Cu3In2 (P-3m1), neutral In vacancy, 45-atom cell
functional: r2SCAN
mean outward NN displacement Δr around the defect: -0.124 angstrom
greatest distance moved by any host atom: 0.365 angstrom

(0001)-oriented RhIr3 surface (P63/mmc), 4.4 Å film
functional: HSE06
computed E_gap: 0.00 eV